Cu₂Sn (space group P6₃/mmc) was studied in DFT-r2SCAN, where its hyperbolic bandwidth equals 0.00 eV, its chroma equals 5, its L* value equals 91, its red–green coordinate a* equals 1, its CIELAB b* equals 4 and its smallest principal plasma frequency ħω_p equals 6.31 eV.